Calculated properties

[transition-state theory on RPBE-D3(0) on r2SCAN+rVV10 geometries] one Kr atom on free-standing monolayer h-BN with a six-atom hole (one ring) whose 6 rim atoms each carry one H (remark: not checked against measurements; rough, by a factor of ten or more; no tunnelling): per-pore rate of crossing the membrane barrier as log₁₀(r/s⁻¹), from the free gas at 25 °C and 1 bar = -26.0, per-pore rate of crossing the membrane barrier as log₁₀(r/s⁻¹), from the free gas at 400 °C and 1 bar = -8.2
[HSE06 on r2SCAN geometries] amorphous InGaZnO4 (cooled at 3 K/ps), O atom (bonded to 1 Ga and 3 Zn; 3.10 Å from the defect) at an O vacancy holding one H (charge -1; as H on metal; the missing O was bonded to 2 Ga and 1 Zn; nearest metals Ga at 1.6 Å, Zn at 1.7 Å, Ga at 2.1 Å, Ga at 3.1 Å and Zn at 3.5 Å) (remark: such values missed their lab check; a learned potential made the glass; it may ionize in a larger cell; metals trap two of the electrons, and in HSE06 such forms are almost never as stable as charge +1; the sign means little, as η is near 1): ¹⁷O quadrupole coupling C_Q (eQV_zz/h) = 1.92 MHz
[r2SCAN+rVV10] methylated amorphous SiO2 (a model of SiOCH), with 2.8 Si-CH3 and 1.4 OH per nm², reaction O-H* + Hf(OiPr)4 → O-Hf(OiPr)3* + iPrOH (Hf(OiPr)4 = tetraisopropoxohafnium), 1.45 nm² cell (remark: this method missed its lab check on barriers; one patch of a glass that a learned potential made; the slab may have a lower form): activation energy from the adsorbed state = 0.24 eV, TS energy relative to separated reactants = -1.19 eV
[LAK on r2SCAN geometries] F-43m InP containing 7.3×10²⁰ cm⁻³ of Mg_In defects (3.7% of In sites), periodically arranged neutral impurities, cell dimensions from r2SCAN+rVV10 for the undoped crystal, no spin-orbit interaction (remark: not checked against measurements): folding-corrected band slope dE/dk at the Fermi surface relative to the undoped band's = 0.96, spectral weight retained by the unfolded band at E_F = 98 %, fraction of the band's weight on magnesium at the Fermi surface = 0.4 %, fraction of the band on the replaced host atom prior to doping, at the Fermi surface = 1.0 %
[HSE06+rVV10 on r2SCAN+rVV10 geometries] one Re atom on free-standing single-layer h-BN with a tetravacancy (one N and its three neighbours) where O replaces each of the 6 rim atoms (remark: the same calculation in r2SCAN+rVV10 missed its lab check; a second code binds it more weakly): adsorption energy at the most stable site, relative to the isolated atom (positive = bound) = 0.29 eV, E_TS − E_free atom for penetration through the sheet = 1.29 eV
[RPBE ΔSCF on r2SCAN+rVV10 geometries] bare Mo(110), N atom (bonded to 2 C and Sn; one of 2 alike) of intact adsorbed Sn(NMe2)4, coverage 0.89 per nm² (remark: not checked against measurements; at best metastable, as a reacted form is lower): vacuum-referenced N 1s binding-energy shift (using the adsorbate-free surface work function) relative to N bonded to 2 C and Sn in gaseous Sn(NMe2)4 = -1.23 eV
[r2SCAN ΔSCF on r2SCAN+rVV10 geometries] Al₂O₃(0001) (α phase, clean surface), O atom (bonded to H and C, and to Al of the surface) of intact adsorbed MeOH, at a coverage of 0.73/nm²: E_B(O 1s) (adsorbate-free surface E_vac = 0, calibrated to one experimental line) = 540.32 eV, O 1s core-level shift with respect to the substrate line = 4.98 eV, O 1s core-level shift excluding final-state screening, relative to the same line of the substrate = 3.69 eV, relaxation contribution to the O 1s chemical shift with respect to the substrate peak = 1.29 eV
[ωB97M-V/SMD//B3LYP-D4] oxidation of the Si–H bond in the SiGe cluster model SiH(GeH₃)F–H by HO₂⁻ in water, stepwise oxidative pathway, 1 M etchant, 3 added explicit waters (remark: this method missed its lab check): electronic energy of the reactant complex relative to the isolated reactants = -18.7 kJ mol⁻¹, relative electronic energy of the adduct intermediate (separated reactants set to zero) = -95.8 kJ mol⁻¹, product complex (PC) electronic energy relative to infinitely separated reactants = -514.1 kJ mol⁻¹
[ωB97M-V//ωB97X-D3(BJ)] gas-phase dissociation SiMe2(vinyl)⁻ → SiMe2 + C2H3⁻ (remark: not checked against measurements): reaction energy for dissociation at 0 K = 3.35 eV
[r2SCAN with HSE06 band edges + a hydrogenic model with r2SCAN's band mass] ordered Mg₀.₁₂₅Zn₀.₈₇₅Se (space group F4̄3m), Mg-site La, ordered alloy, under the most favorable growth conditions for the defect, Δμ_La = -3.31 eV and Δμ_Mg = -1.26 eV relative to the elemental phases (remark: not checked against measurements): formation energy in the 0 charge state with the Fermi level at the valence band maximum = 2.88 eV
[LAK] Rb2SbBr6 (space group Fm-3m), r2SCAN structure (remark: without dispersion, so weakly bound layers or chains may lie too far apart): resistivity–mean free path product, constant-λ approximation = 64.9 ×10⁻¹⁶ Ω m²
[r²SCAN] Ti at the (21-31) twin boundary in hcp Ru, substituting for Ru 0.9 Å from the boundary plane, one solute atom per 0.93 nm² (remark: this method missed its lab check): E_seg vs. substitutional solute in bulk Ru (E_seg < 0: segregation favored) = -0.33 eV
[LAK on r2SCAN geometries] amorphous In-Ga-Zn oxide (In:Ga:Zn = 10:1:1), In atom (bonded to 5 O at 2.08 to 2.32 Å), defect-free, quenched sample 2 (remark: such values missed their lab check, which had only other elements; a learned potential made the glass): ¹¹⁵In C_Q = 347 MHz
[r2SCAN+rVV10] initially unpassivated InP(110) with chlorine adsorbed to an areal density of 12.2 atoms/nm², in-plane supercell area: 1.47 nm2 (remark: a rebuilt layer, which a real surface needn't reach; from a provisional projection): mean ICOHP for Cl-In pairs where the added Cl binds to 2 In = -3.24 eV, mean ICOBI per Cl–In bond, added Cl with 2 In neighbors = 0.44
[B3LYP-D4/C-PCM] second transition state in the aqueous cleavage of the Ge-O bond of GeH2(SiH3)-OH (a cluster model of SiGe) by OH⁻, 3 further explicit waters, etchant at 1 mol/L, associative path; at this point: Ge-O breaks and H transfer: internuclear distance of the scissile Ge–O bond to the leaving group = 2.422 Å, magnitude of the imaginary frequency ν‡ = 769 cm-1
[r2SCAN+rVV10] OH adsorbed on W(110), with half a layer of O in threefold hollows (2×1), coverage 0.88 per nm², intact: surface deformation energy = 0.14 eV, E_def(adsorbate) = 0.01 eV, adsorbate-slab interaction energy, excluding deformation energies = -4.42 eV, dispersion component of the adsorption energy from the nonlocal correlation functional = -0.17 eV, change in zero-point energy upon adsorption = 0.14 eV, highest adsorbate harmonic frequency = 3686 cm-1